Computed values

Compound & Symmetry & Functional & Refractive index at long wavelengths & Electronic permittivity & Refractive index at 589 nm & Birefringence at long wavelengths & Birefringence at 589 nm & Onset of direct absorption at 1 per μm [eV] \\
\hline
Br$_{6}$CsKOs & C2 & r2SCAN+rVV10 shifted to the HSE06 gap & 1.90 & 3.63 & 2.15 & 0.059 & 0.231 & 1.66 \\
Pd$_{2}$Te$_{3}$ & Pmmn & r2SCAN+rVV10 shifted to the HSE06 gap & 3.89 & 15.1 & 4.21 & 0.572 & 0.995 & 1.11 \\